Calculated properties

| Formula | Symmetry | Functional | Calculated onset above band gap [eV] | Onset of direct absorption at 10 per μm [eV] | Direct absorption at 589 nm [per μm] | Efficiency of an ideal solar cell 0.5 μm thick by direct absorption [%] |
|---|---|---|---|---|---|---|
| C10H9BrO2 | P-1 | r2SCAN+rVV10 shifted to the HSE06 gap | 0.07 | 2.92 | 0.00 | 5.8 |
| Tl2AgCuCl4 | I-42m | r2SCAN+rVV10 shifted to the HSE06 gap | 0.49 | 3.97 | 0.00 | 6.6 |
| NaTlHgS2 | C2/m | r2SCAN+rVV10 shifted to the HSE06 gap | 0.28 | 2.17 | 4.6 | 20.9 |
| NaMgSb | P4/nmm | r2SCAN+rVV10 shifted to the HSE06 gap | 0.47 | 2.80 | 1.3 | 17.5 |